Simulation summary

MnS6Y2Zr (space group #146), all spins aligned parallel
functional: r2SCAN meta-GGA
net spin moment: 0.50 Bohr magnetons per atom

As2VW (space group #26)
functional: r2SCAN meta-GGA
density: 10.15 g/cm³
average nearest-neighbor distance ⟨d_NN⟩: 2.472 Å
lattice parameter a: 3.392 Å
length of lattice vector b: 6.252 Å
lattice constant c: 5.933 Å
mean W-site bond distance (CN = 10): 2.738 Å

Cr2Ga2S5Se (space group #8), FM state
functional: HSE06 hybrid DFT
computed VBM–CBM gap: 1.80 eV

Au3PS4 (space group #121)
functional: optB88-vdW
remark: doubtful: it includes the strain energy of another functional's geometry
E_f: -0.01 eV/atom

Ba2IKO6 (space group #148)
functional: DFT (PBEsol)
photon energy at which the absorption coefficient reaches 10 μm⁻¹: 4.317 eV
optical reflectivity at a wavelength of 589 nm: 11.61 %
refractive index n (λ = 589 nm): 2.034
optical extinction coefficient at a wavelength of 589 nm: 0.000
refractive index n (λ = 193 nm): 2.557
optical extinction coefficient at a wavelength of 193 nm: 0.519

C10H9NO2 (space group #4)
functional: HISS
computed min. direct gap: 4.612 eV

C4H10NO5Re (space group #29), external pressure of 2 GPa
functional: HSE06+D3
computed min. direct gap: 5.171 eV

B3In3N4P2 (space group #38), external pressure of 10 GPa
functional: SCAN+rVV10
N(E) within ~0.4 eV of E_F: 0.183 states/eV per atom

Y2Ag5Si2 (space group P4/mmm)
functional: HSE06 hybrid DFT
N(E) within ~0.2 eV of E_F: 0.417 states/eV per atom

Hg2MgTe6Zn3 (space group #25), external pressure of 2 GPa
functional: HLE17
conduction-band effective mass: 0.11 mₑ

CSiTa2 (space group #194)
functional: LAK
N(E) within ~0.2 eV of E_F: 0.308 states/eV per atom

BaO3Pt (space group #63), lattice parameters set to SrPtO3 values
functional: SCAN+rVV10
computed min. direct gap: 1.194 eV